According to HSE06 ΔSCF on r2SCAN+rVV10 geometries, a Cl atom (bonded to Al of the surface) of reacted SiH2Cl2 (split into ClH2Si (on Al and F) and Cl (on Al)) on AlN(0001) surface with three F atoms per four surface Al atoms (surface coverage 1.00 nm⁻²) (remark: its lab check passed, but had no case like this; the slab has an unscreened polarization field; the slab's own field lowers the top's lines by roughly 0.55 eV against the substrate's; other products may be lower) has a Cl 2p3/2 core-level binding energy (CLBE, from the surface's pre-adsorption vacuum level, aligned to one measured peak) of 204.32 eV.

At the HISS level, O-vacancy defect near the interface of an amorphous HfO<sub>2</sub> film on amorphous Al<sub>2</sub>O<sub>3</sub> (a-HfO<sub>2</sub>, 1.9 Å from interface 1, 3-Hf-bonded site, E<sub>F</sub> at a-HfO<sub>2</sub> VBM, chemical potential from the O<sub>2</sub> molecule) (remark: one site in one model; the defect moves or rebonds away from this site; a lower structure may be missing; not checked against measurements) shows an E^f (q = +2) of -3.90 eV.

At the DD-r2SCAN level, Al<sub>C</sub> in 4H-SiC (space group P6<sub>3</sub>mc) (at the h site of C, total magnetic moment 2 μ_B for q = +1 and 1 μ_B for q = 0) (remark: the same atoms are lower as another defect; the spin is unsure) shows a (+/0) charge transition level above the VBM of 1.48 eV and a donor ionization energy (+/0) of 2.02 eV.

At the r2SCAN-D4/SMD//B3LYP-D4 with no outer waters and a literature proton hydration energy level, the aqueous half-reaction [CuF4(H2O)2]⁻ + e⁻ ⇌ [CuF4]²⁻ + 2 H2O (remark: the same calculation in ωB97M-V/SMD missed its lab check; the method's mean absolute error on like measurements is 0.26 V) shows an E° vs SHE of 1.25 V.